DFT results

crystal, space group, functional, reflectance (λ = 450 nm) [%], reflectance (λ = 550 nm) [%], reflectance (λ = 633 nm) [%], reflectance (λ = 650 nm) [%]
La2Pd4SnGe3, P-4m2, r2SCAN, 36, 51, 53, 55
tetragonal Ca2Ga3Al4Ge, P-4m2, r2SCAN, 62, 59, 56, 56